Task: estimate the r2SCAN + SOC result for valence-band holes in YIn(PO$_{4}$)$_{2}$ (space group I$\bar{4}$m2, #119).
Answer: Seebeck coefficient at room temperature and a carrier concentration of 1e+18 cm⁻³ 671 μV/K, Seebeck coefficient at room temperature and a carrier concentration of 1e+19 cm⁻³ 473 μV/K, Seebeck coefficient at room temperature and a carrier concentration of 1e+20 cm⁻³ 279 μV/K and Seebeck coefficient at room temperature and a carrier concentration of 1e+21 cm⁻³ 117 μV/K

Task: estimate the r2SCAN + SOC result for electrons in Sr2Ti3O8 (space group C2/m).
Answer: Seebeck coefficient at 600 K and a carrier concentration of 1e+18 cm⁻³ -780 μV/K, Seebeck coefficient at 600 K and a carrier concentration of 1e+19 cm⁻³ -582 μV/K, Seebeck coefficient at 600 K and a carrier concentration of 1e+20 cm⁻³ -384 μV/K and Seebeck coefficient at 600 K and a carrier concentration of 1e+21 cm⁻³ -191 μV/K

Task: estimate the r²SCAN result for orthorhombic MnAl$_{6}$.
Answer: mean on-site interatomic force constant (IFC) for Mn 205 N/m and mean on-site interatomic force constant (IFC) for Al 113 N/m

Task: estimate the HSE06 + SOC result for B20 OsSi.
Answer: intrinsic Seebeck coefficient at 600 K 169 μV/K and intrinsic Seebeck coefficient at 900 K 110 μV/K

Task: estimate the r2SCAN + SOC result for electrons in Hg2BeTe3 (space group Cmc21) (remark: The undoped crystal's own electrons and holes change the coefficient by 10 μV/K or more up to 10¹⁸ per cm³ at 900 K, and the second set's often at heavier doping and lower temperature too. Those values hang on the gap, and on giving electrons and holes the same relaxation time. r2SCAN usually makes a gap too narrow. HSE06 gives these bands a gap of 0.93 eV).
Answer: peak τ-scaled power factor σS²/τ at room temperature under the constraint abs(S) ≥ 100 μV K⁻¹ 0.99 ×10¹⁰ W/(m K² s) and peak τ-scaled power factor σS²/τ at 600 K under the constraint abs(S) ≥ 100 μV K⁻¹ 11 ×10¹⁰ W/(m K² s)

Q: What does r²SCAN give for BaMg$_{2}$V$_{2}$O$_{8}$ (space group I4$_{1}$/acd, #142)?
A: The ε$_{∞}$ is 3.63, the ε$_{ion}$ is 8.42, the real part of the refractive index is 1.90, the n$_{max}$ − n$_{min}$ is 0.049, the reflectivity below the band gap is 0.097 and the electronic contribution to the polarizability is 18.2 Å³ per formula unit.

Task: estimate the r²SCAN result for CdSnF6 (space group R-3).
Answer: √⟨u²⟩ per Cartesian component for Cd at 0 K 0.042 Å, √⟨u²⟩ per Cartesian component for Sn at 0 K 0.038 Å and √⟨u²⟩ per Cartesian component for F at 0 K 0.070 Å

Q: What does PBEsol + SOC give for epsilon-W$_{2}$C?
A: The plasma frequency along the a axis is 4.4 eV and the ħω_p,c is 4.6 eV.

Q: What does r²SCAN give for Sc$_{2}$O$_{2}$S (space group P6$_{3}$/mmc, #194)?
A: The ω$_{LO}$,max is 620 cm^-1.

Task: estimate the r2SCAN + SOC result for valence-band holes in C$_{16}$H$_{14}$K$_{2}$N$_{6}$O$_{5}$ (space group C2, #5) (remark: The holes are so heavy that they may hop rather than move in bands, which the calculation assumes).
Answer: Seebeck coefficient at 600 K and a carrier concentration of 1e+18 cm⁻³ 771 μV/K, Seebeck coefficient at 600 K and a carrier concentration of 1e+19 cm⁻³ 573 μV/K, Seebeck coefficient at 600 K and a carrier concentration of 1e+20 cm⁻³ 374 μV/K and Seebeck coefficient at 600 K and a carrier concentration of 1e+21 cm⁻³ 171 μV/K

Q: What does r2SCAN+rVV10 give for ZnIn$_{2}$Se$_{4}$ (space group P$\bar{4}$2m, #111) (evaluated at temperature T = 300 K)?
A: The lattice thermal conductivity is 6.1 W/(m K), the phonon thermal conductivity of the isotopically pure crystal is 6.2 W/(m K), the lattice thermal conductivity of a polycrystal with 100 nm grains is 3.4 W/(m K), the lattice contribution to the thermal diffusivity is 4.1 mm²/s, the volumetric heat capacity at constant volume is 1.48 MJ/(m³ K) and the heat-capacity-weighted anharmonic phonon linewidth as a percentage of frequency is 0.93.

Task: estimate the r2SCAN+rVV10 result for ZnMnIn4S8 (space group Cm) (at 600 K).
Answer: median speed of heat-carrying phonons along the highest-κ direction 1.7 km/s and median phonon scattering time for heat-carrying modes in the direction of best heat conduction 6.7 ps